| Compound | Symmetry | Theory | net magnetic moment μ [μB per atom] |
|---|---|---|---|
| Mg6Ge2Si | Immm | r2SCAN meta-GGA | 0.00 |